Calculated properties

[SevenNet-0 (machine-learned potential)] chalcopyrite beryllium silicon nitride, (110) slab, 8.6 Å slab: surface energy = 2.23 J/m2
[DFT-LDA] titanium monoselenide (TiSe) (space group P63/mmc, no. 194), (10-10) slab, 5.8 Å slab (remark: doubtful: it includes the strain energy of another functional's geometry): surface energy = 0.96 J/m2
[MACE-MPA-0 (machine-learned potential)] FeB-type YNi, (001) slab, 10.8 Å slab: surface energy = 1.21 J/m2
[MACE-MPA-0 (machine-learned potential)] Mn2NiAg (space group P4/mmm), (110) surface, 6.1 Å film: surface energy = 1.36 J/m2
[DFT-LDA] bismuth triselenide (Bi2Se3) (space group Pnma, no. 62), (100) slab, 11.7 Å slab (remark: doubtful: it includes the strain energy of another functional's geometry): surface energy = 0.23 J/m2
[PET-MAD-S 1.6 (machine-learned potential)] ZrTi3N4 (space group R-3m), (11-20) surface, 7.7 Å film: surface energy = 2.91 J/m2
[DFT (PBEsol)] GeSi2C2Sn (space group Imm2, no. 44), (100) slab, 7.8 Å slab: surface energy = 1.72 J/m2
[DFT (PBE)] Sn2Ge3Se2Te3 (space group Cm), (010) surface, 8.3 Å film (remark: doubtful: it includes the strain energy of another functional's geometry): surface energy = 0.11 J/m2
[DFT (PBEsol)] MnCoP (space group Pnma, no. 62), (010) slab, 3.4 Å slab: surface energy = 2.47 J/m2
[DFT (PBEsol)] TiMo2 (space group Fmmm), (001) surface, 6.6 Å film: surface energy = 2.98 J/m2
[DFT (PBE)] Re2N (space group P63/mmc, no. 194), (10-10) slab, 7.4 Å slab (remark: doubtful: it includes the strain energy of another functional's geometry): surface energy = 2.82 J/m2
[LAK] ordered Mg0.8Cd0.2Se (space group R3m, no. 160), (11-20) slab, 6.4 Å slab (remark: doubtful: it includes the strain energy of another functional's geometry): surface energy = 0.56 J/m2
[DFT (PBE)] YInN2 (space group P4/mmm, no. 123), (110) slab, 9.5 Å slab (remark: doubtful: it includes the strain energy of another functional's geometry): surface energy = 0.75 J/m2
[MACE-MPA-0 (machine-learned potential)] TiMoPt2Ni2 (space group Cm), (010) surface, 4.1 Å film: surface energy = 2.11 J/m2
[PW91] Ga2NP (space group P3m1, no. 156), (11-20) slab, 5.3 Å slab (remark: doubtful: it includes the strain energy of another functional's geometry): surface energy = 0.66 J/m2
[DFT (PBE)] B20 RuGe (space group P213), (001) surface, 4.8 Å film (remark: doubtful: it includes the strain energy of another functional's geometry): surface energy = 1.19 J/m2
[PET-OMat-S (machine-learned potential)] NiAs-type PtSn (space group P63/mmc, no. 194), (10-10) slab, 14.3 Å slab: surface energy = 0.77 J/m2
[SevenNet-0 (machine-learned potential)] tantalum(V) oxide (Ta2O5) (space group Pmmn, no. 59), (010) slab, 13.0 Å slab: surface energy = 0.61 J/m2
[r²SCAN+D3(BJ)] Au2AgSn (space group Cmcm, no. 63), (001) slab, 9.9 Å slab (remark: doubtful: it includes the strain energy of another functional's geometry): surface energy = 0.87 J/m2
[MACE-MPA-0 (machine-learned potential)] yttrium tantalate (YTaO4) (space group P21/c, no. 14), (010) slab, 7.4 Å slab: surface energy = 0.99 J/m2
[DFT (PBE)] Pb3STe2 (space group I4/mmm, no. 139), (100) slab, 4.5 Å slab (remark: doubtful: it includes the strain energy of another functional's geometry): surface energy = 0.12 J/m2
[DFT (PBEsol)] ordered In0.5Ga0.5Bi (space group P-4m2, no. 115), (001) slab, 9.6 Å slab: surface energy = 0.30 J/m2
[DFT (PBE)] alpha-quartz GeO2 (space group P3221), (0001) surface, 9.6 Å film: surface energy = 0.50 J/m2
[DFT-LDA] ordered W0.5Mo0.5 (space group Imma, no. 74), (010) slab, 4.4 Å slab (remark: doubtful: it includes the strain energy of another functional's geometry): surface energy = 3.47 J/m2
[DFT (PBEsol)] Cs2PtC2 (space group P-3m1, no. 164), (11-20) slab, 11.5 Å slab: surface energy = 0.32 J/m2
[DFT (PBEsol)] PtAg3 (space group Pm-3m, no. 221), (111) slab, 9.3 Å slab: surface energy = 1.19 J/m2
[PET-OMat-S (machine-learned potential)] ordered InP0.5As0.5 (space group R-3m, no. 166), (11-20) slab, 3.9 Å slab: surface energy = 0.35 J/m2
[PET-OMat-S (machine-learned potential)] ordered GaP0.4As0.6 (space group R3m, no. 160), (11-20) slab, 8.0 Å slab: surface energy = 0.59 J/m2
[DFT (PBE)] rutile stannic oxide, (100) slab, 7.3 Å slab: surface energy = 1.06 J/m2
[DFT (PBEsol)] Mg5Ge (space group R32, no. 155), (10-10) slab, 9.4 Å slab (remark: doubtful: it includes the strain energy of another functional's geometry): surface energy = 0.64 J/m2
[PET-OMat-S (machine-learned potential)] wurtzite AlSb (space group P63mc), (10-10) surface, 11.4 Å film: surface energy = 0.48 J/m2
[RPBE] Al4SiO8 (space group C2/m), (001) surface, 22.1 Å film (remark: doubtful: it includes the strain energy of another functional's geometry): surface energy = 1.38 J/m2